optB86b-vdW gives an antiparallel bilayer of MgBr2 sliding from AbC AcB to AbC BaC stacking (sites lettered from the bottom, anions in capitals) (remark: not checked against measurements) a lattice constant set equal to that of the freestanding monolayer of 3.826 angstrom, a shift in the vacuum electrostatic potential step, Δ(V_above − V_below) of 4.3 mV, a switchable 2D polarisation (half the magnitude of the change in vertical dipole per unit area) of 0.019 pC/m, a 2D elastic stiffness c11 (single layer) of 37.4 N/m and a 2D elastic stiffness c12 (single layer) of 9.3 N/m.
optB86b-vdW gives a 4-layer stack of MoSi2N4 in AbBcBbA CaAbAaC AbBcBbA BcCaCcB stacking (stacking sequence read from the bottom up, capital letters denote anions) (remark: not checked against measurements) a lattice constant set equal to that of the freestanding monolayer of 2.903 angstrom, an electrostatic potential difference (vacuum above minus vacuum below) of 138.3 mV and a vertical 2D polarization (up is positive) of 1.225 pC/m.
LDA gives a bilayer of GaSe-type Ga2SSe (Se-Ga-Ga-S from the bottom) on GaSe-type Ga2SSe (S-Ga-Ga-Se from the bottom) sliding from AbbA BaaB to AbbA CbbC stacking (stacking sequence read from the bottom up, capital letters denote anions) (remark: not checked against measurements) a lattice constant set equal to that of the freestanding monolayer of 3.620 angstrom, an activation energy for interlayer sliding from AbbA BaaB stacking of 15.40 meV per unit cell, a sliding barrier per area (out of AbbA BaaB stacking) of 1.357 meV/Å², an interlayer sliding barrier from the AbbA CbbC stacking of 8.85 meV per unit cell and a peak interlayer shear stress (out of AbbA BaaB stacking) of 290 MPa.
r2SCAN+rVV10 predicts that a bilayer of PtSSe (Se-Pt-S from the bottom) on SnS2 sliding from AbC AcB to AbC BaC stacking (sites lettered from the bottom, anions in capitals, strained to a common lattice) (remark: not checked against measurements) has a lattice const. of 3.630 angstrom, a biaxial strain ε applied to the SnS2 layer of -0.69 %, an ε_biax of the PtSSe (Se-Pt-S from the bottom) layer of 0.65 %, an absolute value of the vacuum potential step across an isolated PtSSe layer held at this lattice of 0.736 V, a shift in the vacuum electrostatic potential step, Δ(V_above − V_below) of -152.1 mV and a switchable 2D polarisation (half the magnitude of the change in vertical dipole per unit area) of 0.674 pC/m.
r2SCAN+rVV10 predicts that monolayer α-In2Se3-type In2Se2Te whose planes run Se, In, Se, In, Te from the bottom (optimized from a polar initial structure, lower metal tetrahedrally and upper metal octahedrally coordinated) (remark: another form is lower than the polar one) has a lattice const. of 4.144 angstrom.
r2SCAN+rVV10 predicts that a bilayer of MoSiGeN4 (N-Si-N-Mo-N-Ge-N from the bottom) on MoSi2N4 sliding from AbBcBbA BaAcAaB to AbBcBbA CbBaBbC stacking (sites lettered from the bottom, anions in capitals, strained to a common lattice) (remark: not checked against measurements) has a lattice const. of 2.915 angstrom, a biaxial strain ε applied to the MoSi2N4 layer of 0.85 %, a biaxial strain of the MoSiGeN4 (N-Si-N-Mo-N-Ge-N from the bottom) layer of -0.91 %, an absolute value of the vacuum potential step across an isolated MoSiGeN4 layer held at this lattice of 0.579 V, a shift in the vacuum electrostatic potential step, Δ(V_above − V_below) of -1.2 mV and a switchable 2D polarisation (half the magnitude of the change in vertical dipole per unit area) of 0.005 pC/m.
optB86b-vdW gives an antiparallel MgCl2-on-PtS2 bilayer along the AbC AcB → AbC BaC sliding path (atomic planes listed from the bottom, A/B/C for anions, layers strained to share one in-plane unit cell) (remark: not checked against measurements) a lattice const. of 3.570 angstrom, a shift in the vacuum electrostatic potential step, Δ(V_above − V_below) of -52.6 mV, a switchable 2D polarisation (half the magnitude of the change in vertical dipole per unit area) of 0.233 pC/m and a maximum restoring shear stress for interlayer sliding away from AbC AcB stacking of 293 MPa.
r2SCAN+rVV10 gives a bilayer of H-WSeTe (Te-W-Se from the bottom) on H-WSeTe (Se-W-Te from the bottom) sliding from AbA BaB to AbA CbC stacking (stacking sequence read from the bottom up, capital letters denote anions) (remark: not checked against measurements) a lattice constant set equal to that of the freestanding monolayer of 3.419 angstrom, a magnitude of the electrostatic potential step across a lone H-WSeTe layer on this lattice of 0.748 V, an AbA BaB interlayer binding energy of 22.82 meV/Å², an interlayer sliding barrier starting from the AbA BaB configuration of 43.55 meV per unit cell, an interlayer slip barrier per unit area from the AbA BaB-stacked structure of 4.301 meV/Å² and a sliding barrier height (initial stacking AbA CbC) of 0.63 meV per unit cell.
r2SCAN+rVV10 gives a ZrSSe (Se-Zr-S from the bottom) on ZrS2 bilayer as its top layer slides from the AbC AbC into the AbC BcA stacking (atomic planes listed from the bottom, A/B/C for anions, layers strained to share one in-plane unit cell) (remark: not checked against measurements) a lattice const. of 3.704 angstrom, a biaxial strain ε applied to the ZrS2 layer of 0.74 %, an ε_biax of the ZrSSe (Se-Zr-S from the bottom) layer of -0.78 %, an absolute value of the vacuum potential step across an isolated ZrSSe layer held at this lattice of 0.057 V, a shift in the vacuum electrostatic potential step, Δ(V_above − V_below) of 37.3 mV and a switchable 2D polarisation (half the magnitude of the change in vertical dipole per unit area) of 0.165 pC/m.